Computed values

* As3N5 (Imm2), (100) plane strained biaxially by -1.2%: r²SCAN+rVV10 hole effective mass m_h* harmonically averaged over directions 1.392 mₑ, E_strained − E_unstrained 2.407 meV per atom, mean biaxial stress (tension positive) -2.534 GPa
* In2SiGeO7 (Cm), -0.8% uniaxial strain along [001]: GGA-PBE (remark: doubtful) hole effective mass m_h* harmonically averaged over directions 2.352 mₑ
* Ba2TiSnO6 (P4/mmm), +4.5% uniaxial strain along [110]: GGA-PBE hole effective mass m_h* harmonically averaged over directions 1.154 mₑ
* 4H-SnS2 (P63mc): optB86b-vdW hole effective mass m_h* harmonically averaged over directions 1.415 mₑ
* InGa4N5 (R3m): LAK hole effective mass m_h* harmonically averaged over directions 0.530 mₑ
* NaMg4LaAs4 (P2/m): BLYP+D3 hole effective mass m_h* harmonically averaged over directions 0.297 mₑ
* TiSiO4 (Cmmm): GGA-PBE hole effective mass m_h* harmonically averaged over directions 1.912 mₑ, Hill shear modulus 142.8 GPa, Hill Young's modulus E_H 355.6 GPa
* ZnSO4 (F-43m): PBE+D3(BJ) (remark: doubtful) hole effective mass m_h* harmonically averaged over directions 5.585 mₑ
* HfSi3O8 (C222): r²SCAN (remark: doubtful: two programs disagree under PBEsol) hole effective mass m_h* harmonically averaged over directions 2.350 mₑ
* Pb2HfTiO6 (Pmm2): GGA-PBE (remark: doubtful) hole effective mass m_h* harmonically averaged over directions 0.551 mₑ
* Ga3AlPAs3 (Cm), (010) plane strained biaxially by +2.4%: r²SCAN hole effective mass m_h* harmonically averaged over directions 0.168 mₑ, E_strained − E_unstrained 12.72 meV per atom, mean biaxial stress (tension positive) 3.843 GPa
* LaTaO4 (P21/c): r²SCAN hole effective mass m_h* harmonically averaged over directions 2.100 mₑ
* Sr4ZrSn3O12 (Pmmm), at 2 GPa: GGA-PBE (remark: doubtful) hole effective mass m_h* harmonically averaged over directions 1.126 mₑ
* W2MoS6, 2D sheet, uniaxially strained by +2.4% along a shortest lattice vector: GGA-PBEsol (remark: doubtful) hole effective mass m_h* harmonically averaged over directions 2.749 mₑ
* PbHfTa2Se8 (Cm): GGA-PBE (remark: doubtful) hole effective mass m_h* harmonically averaged over directions 1.792 mₑ
* MgCdZn2O4 (Pmm2), -1% biaxial strain in the (100) plane: GGA-PBE (remark: doubtful) hole effective mass m_h* harmonically averaged over directions 0.543 mₑ